Simulation summary

crystal  symmetry  case  method  result
Cr4ZnSnC2  P-6m2  -  SevenNet-l3i5 (machine-learned potential)  volume 12.0 Å³ per atom
Ge2ZrSiO6  No. 123  on the lattice of Ge2ZrTiO6  r2SCAN  electron effective mass 0.27 electron masses
TiSiN2O  Cc  -  SevenNet-l3i5 (machine-learned potential)  formation energy -1.75 eV per atom
CoPd2NiGe4  Pm  -  PBE  formation energy -0.36 eV per atom